Calculated properties

Crystal & System & Functional & Remark & Result \\
\hline
decomposition of the BF adsorbate to B and F adatoms on molybdenum (111) & - & r²SCAN+rVV10//rev-vdW-DF2 & not checked against measurements & surface reaction energy ΔE, each adsorbate in its own cell -0.18 eV \\
a-HfO2 with a surface OH coverage of 6.7 per nm² & reaction O-H* + HfCp(NMe2)3 → O-Hf(C5H5)(NMe2)2* + HNMe2 (HfCp(NMe2)3 = (cyclopentadienyl)tris(dimethylamido)hafnium) at a full inhibitor layer of acetic acid (bound by AcOH + OH* → C2H3O2* + H2O; 6.7 per nm²), less one molecule per cell,, 1.19 nm² surface unit cell & HSE06-D3(BJ)//r²SCAN+rVV10 & not checked against measurements; a surface atom is drawn up, over an unknown barrier; one patch of a glass that a learned potential made; other bonds change too; the separated products may be too high & ΔEr for non-interacting reactants going to non-interacting products -0.33 eV \\
reaction RhO(EtCp)* → RhO* + (EtCp)* on Rh(211) & - & rev-vdW-DF2 & this method puts whole depositions too far uphill; a bond is so stretched that an adsorbate may be little more than its pieces & surface reaction energy ΔE, each adsorbate in its own cell -0.06 eV \\
step IrF* + H* → Ir* + HF* on the Al/Ir-terminated IrAl(110) surface & - & RPBE//rev-vdW-DF2 & this method puts whole depositions too far uphill & surface reaction energy ΔE, each adsorbate in its own cell 1.19 eV \\
clean Cu(111) & reaction RuO4 → RuO3* + O* at a full inhibitor layer of butylphosphonic acid (bound by BuPO3H2 → PC4H10O3* + ½ H2; 5.4 per nm²), 1.48 nm² surface unit cell & optB88-vdW//r²SCAN+rVV10 & not checked against measurements; the inhibitors move aside, over an unknown barrier & ΔEr for forming the adsorbed products from the non-interacting reactants 1.44 eV \\
clean Ru(0001) & reaction Ru(EtCp)2 → C14H17Ru* + H* (by C-H scission; Ru(EtCp)2 = bis(ethylcyclopentadienyl)ruthenium) at a full inhibitor layer of methoxytrimethylsilane (bound by SiMe3(OMe) → SiC4H11O* + ½ H2; 2.5 per nm²), less one molecule per cell,, 1.57 nm² surface unit cell & r²SCAN+rVV10 & not checked against measurements & ΔEr for forming the adsorbed products from the non-interacting reactants -1.02 eV \\
a-SiO2 with a surface OH coverage of 4.1 per nm² & reaction [C2H3O2]* + HfCp2Cl2 → Cl* + [C2H3O2]Hf(C5H5)2Cl (HfCp2Cl2 = dichlorobis(cyclopentadienyl)hafnium) at a full inhibitor layer of acetic acid (bound by AcOH + OH* → C2H3O2* + H2O; 3.4 per nm²), 1.45 nm² surface unit cell & ωB97M-V//r²SCAN+rVV10 & not checked against measurements; a spectator ligand has slipped on or left its metal; one patch of a glass that a learned potential made; the slab has a lower form & ΔEr for forming the adsorbed products from the non-interacting reactants 0.26 eV \\
COOH(a) → CO(a) + OH(a) on the Si-terminated (111) surface of TiSi2 with the C54 structure & - & RPBE//rev-vdW-DF2 & not checked against measurements & surface reaction energy ΔE, each adsorbate in its own cell -1.19 eV \\
AlFI(a) → AlF(a) + I(a) on the Al-terminated (110) face of Al3Ta & - & rev-vdW-DF2 & this method puts whole depositions too far uphill & surface reaction energy ΔE, each adsorbate in its own cell 0.46 eV \\
reaction Ta(NH3)Cp(CO)* → TaCp(CO)* + NH3* on N-terminated ε-TaN(10-11) & - & r²SCAN+rVV10//rev-vdW-DF2 & this method puts whole depositions too far uphill & surface reaction energy ΔE, each adsorbate in its own cell -0.94 eV \\
transfer of one H atom from adsorbed cyclo[CH(SiH2)CHCHCHCH] to the surface, giving cyclo[CH(SiH)CHCHCHCH]*, on the silicon-terminated (110) facet of Mo3Si & - & rev-vdW-DF2 & not checked against measurements & surface reaction energy ΔE, each adsorbate in its own cell 0.39 eV \\
bare TiN(100) & reaction [C6H6N]* + MoOF4 → F* + [C6H6N]MoOF3* at a full inhibitor layer of aniline (bound by aniline → C6H6N* + ½ H2; 4.5 per nm²), 1.78 nm² cell & r²SCAN+rVV10 & not checked against measurements; other bonds change too & ΔEr for non-interacting reactants going to non-interacting products 0.25 eV \\
amorphous Al2O3 with 7.2 OH per nm² & reaction C2H5S* + H* → EtSH at a full inhibitor layer of ethanethiol (bound by EtSH + OH* → C2H5S* + H2O; 4.5 per nm²), 1.11 nm² cell & ωB97M-V//r²SCAN+rVV10 & r2SCAN+rVV10 missed its lab check on layers' densities and losses; one patch of a glass that a learned potential made; the slab has a lower form & reaction energy ΔE, products in the adsorbed state 0.75 eV; reaction energy ΔE, products fully separated 1.92 eV; energy of desorption of the volatile product 1.18 eV \\
reaction MoH2(Cp)* → MoH(Cp)* + H* on Si-terminated tetragonal MoSi2(112) & - & optB88-vdW//rev-vdW-DF2 & this method puts whole depositions too far uphill & surface reaction energy ΔE, each adsorbate in its own cell -1.00 eV \\
hydrogenated a-SiCN containing 39 atom % H (Si36N22C28H54 supercell) & reaction Si-C + NH3 → Si-NH2 + H-C of one molecule with one Si-C bond, 1.92 Å bond selected for a low-energy activated complex, first shell of 2 N and 2 C for the attacked Si, 1 H and 3 Si for the leaving C, Si–C–neighbor angles 93°, 102°, 146° & r²SCAN+rVV10 & this method missed its lab check on reaction energies; the glass is a bond-switching model & overall reaction energy from the free gas molecule and guest-free glass to the product (negative if downhill) -0.58 eV \\
otherwise H-covered silicon(001)-2×1, strained by −3.0% in-plane & reaction Cl* + H* → HCl(g) (recombinative desorption) at the two atoms of one dimer (Si-Cl and Si-H), surface cell area 2.22 nm² & r²SCAN+rVV10 & not checked against measurements & E_rxn to fully separated products 3.05 eV; energy of reaction to the adsorbed products (desorption not included) 2.77 eV; energy required to desorb the gaseous product 0.28 eV \\